When a neutral B vacancy defect (site 2 of 2) in B₃Cd₅FO₉ in Cm, #8 (36 atoms/cell) is calculated with PBEsol, the net spin moment of the cell is 1 μB and the largest spin moment on one atom is 0.315 μB. We ran HSE06 on a Na dopant on a Zr site (site 1 of 2) in InZr₃ in I4/mmm, #139 (1 in every 27 substituted) and found that its density of states within about 0.4 eV of the Fermi level is 0.731 states/eV per atom. We ran r2SCAN+D3(BJ)-ATM on Al₂InN₅Sc₂(010) surface in Imm2, #44 (6.6 Å slab) (remark: doubtful: it includes the strain energy of another functional's geometry) and found that its surface energy is 1.29 J/m2. When the (100) surface of LiCdPSe4 in I-4 (15.4 Å film) is calculated with r2SCAN+D3(BJ), the calculated band gap is 2.16 eV. We ran HSE06 on Ga substituting for Co in RhCoAl2 in Fm-3m (1 in 8) and found that its density of states within about 0.4 eV of the Fermi level is 0.312 states/eV per atom. We ran rev-vdW-DF2 on a Si dopant on a Sb site (site 1 of 3) in BiSb₃Sn₂Te₈ in R3m, #160 (16.7% Si-doped) and found that its calculated gap between filled and empty levels is 0.000 eV. We ran r2SCAN on Cd₃MgTe₆Zn₂ in Cm, #8 and found that its energy of formation is -0.63 eV/atom. When Li substituting for Ta in M-YTaO4 in C2/c (1 in 8) is calculated with r2SCAN, the lattice constant a is 6.997 Å, the lattice constant b is 11.04 Å, the lattice constant c is 5.030 Å, the mean distance from the doped site to its 4 nearest neighbours is 2.054 Å and the change in volume per atom is 0.939 %. We ran AM05 on a Fe dopant on an Ir site in CoIrSi₂Sr₂ in P4̄m2, #115 (1 in every 4 substituted) and found that its density of states within about 0.4 eV of the Fermi level is 0.595 states/eV per atom. When Bi₂In₆Ni(101̄0) surface in P6̄2m, #189 (6.9 Å slab) is calculated with HISS (remark: doubtful: it includes the strain energy of another functional's geometry), the surface energy is 0.35 J/m2. We ran HSE06 on AsBiLaNi₂(100) surface in P4/nmm, #129 (4.4 Å slab) (remark: doubtful: it includes the strain energy of another functional's geometry) and found that its surface energy is 0.78 J/m2. We ran HSE06+D3(BJ) on O₂STeZr₂ in Cm, #8 and found that its calculated band gap is 0.74 eV. When the (010) surface of LuBiO4 in P2/c (10.8 Å film) is calculated with EV93 (remark: doubtful: the cells may differ in a second way, such as a distortion that only some of them made, so their differences needn't come from the stated change), the electron affinity is 5.41 eV. We ran rev-vdW-DF2 on a neutral H interstitial in As₃K₂Mo₃ in P6̄m2, #187 (32 atoms/cell) and found that its density of states within about 0.4 eV of the Fermi level is 0.468 states/eV per atom. When C₂FSc₄(112̄0) surface in R3̄m, #166 (8.2 Å slab) is calculated with PBEsol, the work function is 3.03 eV. We ran HSE06 on rutile MoO₂(110) surface (10.4 Å slab) and found that its density of states within about 0.2 eV of the Fermi level is 0.313 states/eV per atom. We ran LDA on CuSn₄(101) surface in P4/nbm, #125 (8.6 Å slab) (remark: doubtful) and found that its density of states within about 0.2 eV of the Fermi level is 0.380 states/eV per atom. We ran HSE06 on rutile O₂Pb(110) surface (7.1 Å slab) and found that its electron affinity is 7.40 eV. We ran PBEsol on As₃Cu₄Hf₄PSi₂Sn₂ in Fmm2, #42 and found that its volume is 16.3 Å³/atom. We ran r2SCAN on a neutral Au vacancy defect (next to 9 Au and 3 In) in Ag₂Au₂In in R3m, #160 (35 atoms/cell) and found that its mean outward shift of the defect site's first shell of neighbours is -0.063 Å and its largest shift of a host atom is 0.085 Å. We ran PBEsol on a neutral O vacancy defect in fluorite-type AmO₂ (24 atoms/cell) and found that its mean outward shift of the defect site's first shell of neighbours is 0.068 Å and its largest shift of a host atom is 0.158 Å. We ran PBEsol on Al₁₂Ni(001) surface in Im3̄, #204 (7.5 Å slab) and found that its surface energy is 1.07 J/m2. When MoNb₃Ta(100) surface in P1̄, #2 (10.3 Å slab) is calculated with HISS+SOC, the work function is 3.83 eV. We ran LDA on MnSc₂Si₂Ti(001) surface in P4̄m2, #115 (7.0 Å slab) and found that its work function is 2.95 eV. When a P dopant on a Se site (site 3 of 3) in Cl₆ISe₆W in P1̄, #2 (1 in every 12 substituted) is calculated with r2SCAN+D3(BJ), the lattice constant a is 6.786 Å, the lattice constant b is 7.393 Å, the lattice constant c is 8.043 Å, the mean distance from the doped site to its 2 nearest neighbours is 2.259 Å and the change in volume per atom is 1.858 %. When the (100) surface of KCd2F5 in Immm (7.0 Å film) is calculated with HSE06, the surface energy is 0.34 J/m2. We ran BEEF-vdW on Au₄Cl₁₁K₁₆Te in I4/mmm, #139 and found that its largest spin moment on one atom is 0.405 μB. We ran LDA on a Cd dopant on a Fe site in L12 FePd₃ (1 in every 8 substituted) and found that its density of states within about 0.4 eV of the Fermi level is 1.085 states/eV per atom, its spin polarisation near the Fermi level is -44.86 %, its net spin moment of the cell is 28.91 μB and its largest spin moment on one atom is 3.149 μB. When Ca₃Ge₃Pd in Cmcm, #63 is calculated with r2SCAN+D3(BJ), the density of states within about 0.4 eV of the Fermi level is 0.349 states/eV per atom. We ran optB88-vdW on a Ta dopant on a Nb site (next to 3 Nb, 1 Ru and 12 V) in Nb₃RuV₈ in R3m, #160 (11.1% Ta-doped) and found that its density of states within about 0.4 eV of the Fermi level is 0.965 states/eV per atom. When CoRh₂Sb(100) surface in I4/mmm, #139 (7.9 Å slab) is calculated with rVV10, the density of states within about 0.2 eV of the Fermi level is 1.058 states/eV per atom, the spin polarisation near the Fermi level is -25.80 % and the largest spin moment on one atom is 1.819 μB. When the (100) surface of Fe7Ni3 in C2/m (18.8 Å film) is calculated with r2SCAN, the net moment is 2.14 μB/atom.